## brownmillerite Sr₂Co₂O₅ [Pnma, No. 62]
r²SCAN+U results
net spin moment: 0.00 μ_B/atom

## IrTaNbO₇ [Pna2₁, No. 33]
r²SCAN+rVV10 results
net spin moment: 0.00 μ_B/atom

## MgV4O10 [P-1]
r²SCAN+U results
remark: the magnetic order is undecided
net spin moment: 0.13 μ_B/atom

## HoFe₂SiC [Cmcm, No. 63]
r2SCAN results
remark: 4f moments left out
net spin moment: 0.00 μ_B/atom

## Cu₂Zn₃S₄ [P-4m2, No. 115]
r²SCAN+rVV10 results
net spin moment: 0.00 μ_B/atom

## Mg₂ZrSe₄ [Cmmm, No. 65]
r²SCAN+rVV10 results
net spin moment: 0.00 μ_B/atom

## Y4CoSi2 [Pm]
r2SCAN results
net spin moment: 0.17 μ_B/atom

## Mn₄Fe₃S₇ [Pmmn, No. 59]
r2SCAN results
net spin moment: 0.00 μ_B/atom

## AgGeSb₂ [P6₃/mmc, No. 194]
r²SCAN+rVV10 results
net spin moment: 0.00 μ_B/atom

## Ru₂VO₅ [P2₁/c, No. 14]
r²SCAN+U results
remark: the magnetic order is undecided
net spin moment: 0.11 μ_B/atom

## Y₂Fe₃CoSi₄ [P4/nmm, No. 129]
r2SCAN results
remark: the magnetic order is undecided
net spin moment: 0.74 μ_B/atom

## Al₂Se₃ [P2/m, No. 10]
r²SCAN+rVV10 results
net spin moment: 0.00 μ_B/atom